Computed values

Formula, Space group, System, Theory, Remark, Result
zinc-blende gallium phosphide, -, -, r2SCAN meta-GGA, -, 1D u_rms(Ga) at 0 K 0.041 Å; 1D u_rms(P) at 0 K 0.046 Å
Ba2ZnSnS5, "Cmc2_1, No. 36", T/K = 600, r2SCAN+rVV10, -, frequency ω at which the normalized cumulative κL of 100 nm grains reaches 50% 37 1/cm; frequency ω at which the normalized cumulative κL of 100 nm grains reaches 90% 103 1/cm
B20 manganese monogermanide, -, -, r2SCAN meta-GGA, -, max. phonon frequency 273 1/cm; first moment of the normalized phonon density of states 166 1/cm; Debye temperature ΘD based on the mean phonon frequency ⟨ω⟩ 318 K; max. phononic bandgap width 0 1/cm; energy of zero-point lattice vibrations 30.9 meV/atom; specific heat capacity at constant volume cV (T = 298 K) 0.369 J/(g K)
BaAlSi5O2N7, "P1, No. 1", -, r2SCAN meta-GGA, signs depend on the cell's orientation, piezoelectric strain constant d11 2.6 pC/N; piezoelectric strain constant d12 -0.5 pC/N; piezoelectric strain constant d13 1.3 pC/N; piezoelectric strain constant d14 -10.2 pC/N; piezoelectric strain constant d15 -0.2 pC/N; piezoelectric strain constant d16 -0.7 pC/N
Ca4AsPO, "I4mm, No. 107", T/K = 300, r2SCAN meta-GGA, -, third-order force as a percentage of the second-order force for classical thermal displacements 15; four-phonon share of heat-carrying phonon scattering in per cent 22; percent of lattice heat conduction due to interband phonon tunneling 15
Sr3Sc4O9, "R3, No. 146", electrons, HSE06 + SOC, -, Seebeck coefficient α for a doping density of 1e+18/cm³ at 600 K -629 μV K⁻¹; Seebeck coefficient α for a doping density of 1e+19/cm³ at 600 K -433 μV K⁻¹; Seebeck coefficient α for a doping density of 1e+20/cm³ at 600 K -252 μV K⁻¹; Seebeck coefficient α for a doping density of 1e+21/cm³ at 600 K -117 μV K⁻¹
FeNbMoO6, P42nm, -, r2SCAN+U, -, V/N 11.4 A^3/atom
AlSiSe, "R-3m, No. 166", -, r2SCAN+rVV10, -, average Al vibrational frequency ωav 295 1/cm; average Si vibrational frequency ωav 333 1/cm; average Se vibrational frequency ωav 146 1/cm
Ag2Ga2Te3S, "C2, No. 5", electrons, r2SCAN + SOC, -, Seebeck coefficient α for a doping density of 1e+18/cm³ at 900 K -372 μV K⁻¹; Seebeck coefficient α for a doping density of 1e+19/cm³ at 900 K -194 μV K⁻¹; Seebeck coefficient α for a doping density of 1e+20/cm³ at 900 K -99 μV K⁻¹
Ti2GeN, "P6_3/mmc, No. 194", -, r2SCAN meta-GGA, -, intraband plasma frequency Ωp 5.2 eV; rms Fermi velocity 0.52 ×10⁶ m/s; total DOS at the Fermi level (both spins) 0.48 per eV per atom; Eliashberg coupling constant λ 0.46; transport electron-phonon coupling constant 0.52; phonon energy at which the cumulative transport electron-phonon coupling reaches half its total 28 meV
Ag2(NO3)Br, "Pnma, No. 62", -, HSE06 hybrid DFT, -, ε∞ 3.62; n 1.90; birefringence δ 0.119; optical reflectivity at photon energies below Eg 0.097; electronic polarizability 12.4 Å³ per formula unit
alpha-mercurous molybdate, -, T/K = 300, r2SCAN+rVV10, -, intragranular κ_lat along the a axis (grain size 100 nm) 1.6 W/m·K; grain-interior phonon thermal conductivity parallel to b at 100 nm grain size 0.78 W/m·K; c-axis lattice thermal conductivity of a single 100 nm grain 1.9 W/m·K